DFT results

(100) tetragonal HfTaSi surface (space group P4/nmm), 5.7 Å film / LDA / electron work function 3.92 eV
(110) tetragonal Y3PSb2 surface (space group I4/mmm), 11.9 Å film / r2SCAN+SOC / electron work function 4.04 eV